Calculated properties

formula	space group	theory	remark	ΔH<sub>mix</sub> relative to Ru<sub>2</sub>NiCuAl<sub>4</sub> (Pmmm) and W<sub>2</sub>NiCuAl<sub>4</sub> (Pmmm) [meV per atom]
Ru<sub>3</sub>WNi<sub>2</sub>Cu<sub>2</sub>Al<sub>8</sub>	Fmmm	HSE06 hybrid DFT	doubtful: it includes the strain energy of another functional's geometry	90.11